{"formula": "cubic CaSiCl6", "sg": "Fm-3m", "xc": "HSE06", "volume [Å³/atom]": 30.3}
{"formula": "Ti3Fe2Ag", "sg": "P4/mmm", "xc": "r2SCAN", "elastic constant C33 [GPa]": 206.5, "elastic constant C44 [GPa]": 73.62, "Poisson's ratio (Hill average)": 0.304, "longitudinal speed of sound in a polycrystal [km/s]": 5.985, "transverse speed of sound in a polycrystal [km/s]": 3.174, "elastic Debye temperature [K]": 436.1}
{"formula": "Pb3Hg3S2Te4", "sg": "P3m1", "xc": "PBEsol+D3(BJ)", "remark": "doubtful: it includes the strain energy of another functional's geometry", "formation energy [eV/atom]": -0.08}
{"formula": "monoclinic PdSeBr", "sg": "C2/m", "case": "at the lattice parameters of PdSBr", "xc": "r2SCAN+rVV10", "remark": "doubtful", "hole mass (harmonic mean over directions) [m_e]": 1.385}